Within r2SCAN, YGe₃ (space group Cmcm) is found to have a bandwidth of hyperbolic dispersion of 0.00 eV, a C* (CIE L*C*h) of 6, a CIELAB L* of 84, an a* (CIE 1976 L*a*b*) of 0.00, a color coordinate b* of 6 and a minimum plasma energy over polarizations of 2.76 eV.

Within r2SCAN+rVV10, NiAs-type TiS is found to have a bandwidth of hyperbolic dispersion of 0.00 eV, a C* (CIE L*C*h) of 3, a CIELAB L* of 79, an a* (CIE 1976 L*a*b*) of 0.00, a color coordinate b* of 3 and a minimum plasma energy over polarizations of 3.37 eV.

Within r2SCAN, TaNi₄Al₃ (space group R3̄m) is found to have a bandwidth of hyperbolic dispersion of 0.00 eV, a C* (CIE L*C*h) of 1, a CIELAB L* of 74, an a* (CIE 1976 L*a*b*) of 1, a color coordinate b* of 0.0 and a minimum plasma energy over polarizations of 3.70 eV.

Within r2SCAN, ZrTa₂N₄ (space group C2/m) is found to have a bandwidth of hyperbolic dispersion of 0.10 eV, a C* (CIE L*C*h) of 25, a CIELAB L* of 68, an a* (CIE 1976 L*a*b*) of 4, a color coordinate b* of 25 and a minimum plasma energy over polarizations of 3.91 eV.

Within r2SCAN, Pd₄Zn (space group R3̄m) is found to have a bandwidth of hyperbolic dispersion of 0.00 eV, a C* (CIE L*C*h) of 5, a CIELAB L* of 85, an a* (CIE 1976 L*a*b*) of 1, a color coordinate b* of 5 and a minimum plasma energy over polarizations of 5.04 eV.

Within r2SCAN, tetragonal Mo5Si3 (space group I4/mcm) is found to have a bandwidth of hyperbolic dispersion of 0.00 eV, a C* (CIE L*C*h) of 4, a CIELAB L* of 78, an a* (CIE 1976 L*a*b*) of 2, a color coordinate b* of -3 and a minimum plasma energy over polarizations of 3.27 eV.

Sr2Zn6Si3 (space group P-62m) was studied in r2SCAN, where its bandwidth of hyperbolic dispersion equals 0.08 eV, its C* (CIE L*C*h) equals 5, its CIELAB L* equals 77, its a* (CIE 1976 L*a*b*) equals 1, its color coordinate b* equals -5 and its minimum plasma energy over polarizations equals 2.07 eV.

Y₂In (space group P6₃/mmc) was studied in r2SCAN, where its bandwidth of hyperbolic dispersion equals 0.00 eV, its C* (CIE L*C*h) equals 5, its CIELAB L* equals 73, its a* (CIE 1976 L*a*b*) equals 3, its color coordinate b* equals 4 and its minimum plasma energy over polarizations equals 2.35 eV.